Calculated properties

crystal  symmetry  case  method  remark  vacuum work function [eV]
Zr3Cu4Al2  C2/m  (001) surface, 14.1 Å film  r2SCAN meta-GGA  -  4.0
Hf2ZnC  P63/mmc  (10-10) surface, 11.2 Å film  HSE06 hybrid DFT  -  3.8
hexagonal ScInAl(11-20) slab  No. 187  thickness t = 7.0 Å  HSE06 hybrid DFT  -  4.2
hexagonal Ni2AuIn(10-10) slab  No. 183  thickness t = 5.8 Å  HSEsol  -  4.4
monoclinic WSeTe  No. 12  isolated sheet, 4 ML  r2SCAN+rVV10  -  4.8
YSc5P6  C2/m  (010) surface, 11.3 Å film  vdW-DF  -  4.0
β-TiCu3(100) slab  -  thickness t = 4.3 Å  WC  -  4.2
YInBi2  -  (110) film, about 9 Å thick  r2SCAN meta-GGA  -  3.8
tetragonal RuAl2(101) slab  No. 139  thickness t = 5.9 Å  rMGGAC  -  4.4
monoclinic Hf2TaSe4Te2  No. 12  isolated sheet, 2 ML  r2SCAN+D3(BJ)  -  4.8
hexagonal NbInS2(11-20) slab  No. 187  thickness t = 6.6 Å  r2SCAN meta-GGA  -  4.3
YZnGa3  -  (100) surface slab, about 8 Å thick, with aluminum in place of the outermost gallium  HSEsol  -  4.3
Rh3Sn4  -  (100) surface slab, about 12 Å thick, with nickel in place of the outermost rhodium  HSE06 hybrid DFT  -  4.1
FeCo2Ni  P4mm  (110) surface, 7.0 Å film  HISS  doubtful  4.1
trigonal PdNi2Au3Sn6(10-10) slab  No. 164  thickness t = 3.6 Å  HSE06 hybrid DFT  doubtful  4.4
CoCuSn4  -  (11-20) surface slab, t_film ≈ 9 Å, surface ∥ parent {110}_cubic, outermost Sn → Al  DFT (PBEsol)  -  4.3